Calculated properties

Au1 Sr1 Zn1 (space group C2/m) | DFT (r2SCAN) | λ$_{dip}$ (reflectance): 630 nm | reflectance at the dip minimum: 54 %
Sc5Zr3N8 (space group R-3m) | DFT (r2SCAN) | λ$_{dip}$ (reflectance): 550 nm | reflectance at the dip minimum: 1 %
Mg1 Ru1 Sn1 (space group P4/nmm) | DFT (r2SCAN) | λ$_{dip}$ (reflectance): 480 nm | reflectance at the dip minimum: 39 %
La4Zn2GaAl (space group R-3m) | DFT (r2SCAN) | λ$_{dip}$ (reflectance): 600 nm | reflectance at the dip minimum: 58 %